Q: What does MS2 give for CrFeHgZn [#99] (remark: not the ground state)?
A: The near-Fermi-level density of states (DOS, window half-width ≈ 0.2 eV) is 0.464 states/eV per atom, the mean magnitude of the group velocity on the Fermi surface is 4.404 10⁵ m/s, the spin polarisation of the electronic states near the Fermi level is -24.72 % and the largest atomic spin magnetic moment is 3.256 Bohr magnetons.

Task: estimate the revPBE result for PbSb2O6 [#162] (under 4.5 GPa).
Answer: calculated direct band gap 2.434 eV

Task: estimate the r²SCAN+rVV10 result for α-SnO [P4/nmm] (-2.25% biaxial strain in the (001) plane, other dimensions held).
Answer: calculated band gap E_g 0.00 eV
In the lab, unstrained SnO (P4/nmm) shows a band gap of 0.7 eV (indirect, approximate).

Task: estimate the DFT (PBEsol) result for CdGa2GeN4 [I-4] (-1.5% biaxial strain in the (001) plane).
Answer: average volume per atom 12.0 Å³/atom

Q: What does PET-OMat-S+D3(BJ) (machine-learned potential) give for Mo2SSe2Te [#6]?
A: The formation energy is -0.65 eV/atom.

Task: estimate the DFT (PBE) result for GeSn4C [#44] (remark: doubtful: it includes the strain energy of another functional's geometry).
Answer: formation energy 0.52 eV/atom

Task: estimate the PBE+U result for Ag2InVF7 [Imma].
Answer: largest atomic spin magnetic moment 2.560 Bohr magnetons

Task: estimate the rev-vdW-DF2 result for Hf2TaSe6 [#164] (sheared by +2.25% between the [11-20] and [1-100] axes).
Answer: near-Fermi-level density of states (DOS, window half-width ≈ 0.2 eV) 0.301 states/eV per atom, strain energy 1.771 meV/atom and shear stress τ 1.063 GPa

Task: estimate the PBE+D3(BJ) result for PbSiC2 [#122].
Answer: average volume per atom 13.7 Å³/atom

Task: estimate the vdW-DF-cx result for ZrWSi2 [#47] (remark: doubtful: the k-mesh, or the interpolation on it, may be too coarse).
Answer: near-Fermi-level density of states (DOS, window half-width ≈ 0.2 eV) 0.551 states/eV per atom

Q: What does PET-OMat-S (machine-learned potential) give for Fe2GeS4 [#227] (-0.8% (001) biaxial strain)?
A: The average volume per atom is 16.4 Å³/atom.

Task: estimate the DFT (PBE) result for 10H-ZnS (-2.4% [0001] uniaxial strain).
Answer: strain energy 4.171 meV/atom and uniaxial stress σ (positive in tension) -2.751 GPa

Q: What does DFT (PBEsol) give for GaAl3N4 [#8] (-2.25% (001) biaxial strain, out-of-plane dimension fixed)?
A: The m_e* is 0.29 mₑ.

Q: What does DFT (PBEsol) give for HgZn5Se2Te4 [#156]?
A: The average volume per atom is 27.2 Å³/atom.

Q: What does DFT-LDA give for Pd2Si [P-62m] (-2% biaxial strain in the (0001) plane)?
A: The length of lattice vector a is 6.286 Å, the lattice constant c is 3.541 Å, the density ρ is 9.905 g/cm^3, the ⟨d_NN⟩ is 2.403 Å, the shortest center-to-vertex distance in the Si coordination polyhedron is 2.349 Å and the longest Si–neighbour distance in the first coordination sphere is 2.619 Å.
When unstrained Pd2Si (C22 type, P-62m) is measured, a = 6.49, c = 3.45 Å. When unstrained Pd2Si (hexagonal, large cell, P-62m) is measured, the density is 9.46 g/cm³.

Task: estimate the DFT (PBE) result for Sn3SeTe2 [#164] (remark: doubtful: it includes the strain energy of another functional's geometry).
Answer: formation energy -0.32 eV/atom

Task: estimate the PET-OMAD-S (machine-learned potential) result for PbGeSSe [#160].
Answer: average volume per atom 23.6 Å³/atom

Q: What does DFT (PBEsol) give for Hf2ZrGeO8 [Pmm2]?
A: The average volume per atom is 10.7 Å³/atom.

Task: estimate the optB88-vdW result for Zr2HfTaGe4 [#47] (+0.5% (010) biaxial strain).
Answer: near-Fermi-level density of states (DOS, window half-width ≈ 0.2 eV) 0.447 states/eV per atom

Q: What does DFT (PBE) give for TaCoGe2Si2 [#160]?
A: The near-Fermi-level density of states (DOS, window half-width ≈ 0.2 eV) is 0.369 states/eV per atom.

Task: estimate the GFN1-xTB (tight binding) result for In2PAs [#156].
Answer: average volume per atom 27.3 Å³/atom

Task: estimate the DFT (PBEsol) result for ZrSi7C8 [#6].
Answer: transverse sound velocity v_t of the polycrystalline aggregate 5.712 km s⁻¹ and Debye temperature from elastic constants 849.5 K

Task: estimate the DFT (PBEsol) result for TaPbCSn [#156].
Answer: near-Fermi-level density of states (DOS, window half-width ≈ 0.2 eV) 0.889 states/eV per atom

Task: estimate the DFT (PBE) result for ZrTiSiGe [Pmm2] (remark: doubtful).
Answer: mean magnitude of the group velocity on the Fermi surface 3.722 10⁵ m/s

Q: What does SevenNet-l3i5 (machine-learned potential) give for low cristobalite (SiO2) (+1% [001] uniaxial strain)?
A: The strain energy is 0.219 meV/atom and the uniaxial stress σ (positive in tension) is 0.461 GPa.

Task: estimate the DFT (PBE) result for ScYLu2O6 [R32] (at 6 GPa).
Answer: average volume per atom 13.4 Å³/atom

Task: estimate the PBE0 result for Li2TaNbO6 [R-3].
Answer: calculated direct band gap 5.211 eV

Task: estimate the HSE06@PBE result for Ga2CS [#160].
Answer: calculated direct band gap 2.045 eV

Q: What does DFT (PBEsol) give for pyrite-type PdAs2?
A: The near-Fermi-level density of states (DOS, window half-width ≈ 0.4 eV) is 0.228 states/eV per atom.

Q: What does r2SCAN meta-GGA give for TaNb3W4Mo4 [Cm] (+3% uniaxial strain along [100], other dimensions held) (remark: doubtful: the k-mesh, or the interpolation on it, may be too coarse)?
A: The near-Fermi-level density of states (DOS, window half-width ≈ 0.4 eV) is 0.555 states/eV per atom.

Task: estimate the AM05 result for LiBiH6 [#148].
Answer: second-order elastic constant C44 11.42 GPa, Poisson's ratio (Hill) 0.184, speed of sound (longitudinal, polycrystalline) 2.167 km s⁻¹, transverse sound velocity v_t of the polycrystalline aggregate 1.349 km s⁻¹ and Debye temperature from elastic constants 201.3 K

Q: What does DFT (PBEsol) give for Zn2In2O5 [P63/mmc]?
A: The calculated band gap E_g is 0.80 eV.
In experiments on Zn2In2O5 (phase not stated), the band gap is 2.8 eV (n-type conducting).